Calculated properties

| Compound | Space group | System | Method | ħω_min of the three P normal modes (frozen host) [meV] | Second-lowest of the three local vibrational mode energies of P (host atoms fixed) [meV] | Highest P vibrational frequency ħω in the rigid-lattice approximation [meV] |
|---|---|---|---|---|---|---|
| TiSi | Pnma | interstitial P, most stable site, P next to 4 Ti and 4 Si | r2SCAN | 34 | 47 | 51 |
| niobium disilicide (NbSi2) | P6222 | P hopping between interstitial positions, kick-out path (P onto the Si site, Si ejected), highest saddle in the [001] direction, P bonded to 4 Si and 5 Nb, with off-lattice host Si | r2SCAN | 25 | 39 | 46 |